Calculated properties

| formula | space group | functional | slope of the HSE06 band gap with pressure [meV per GPa] | HSE06 gap's slope with the logarithm of the volume [eV] |
|---|---|---|---|---|
| CaCd2P2 | P-3m1 | HSE06, on r2SCAN's cells | 62 | -3.82 |